TaSn2 [Fddd], r2SCAN structure, axes a < b < c; PBEsol; average carrier speed at the Fermi level 4.72 ×10⁵ m/s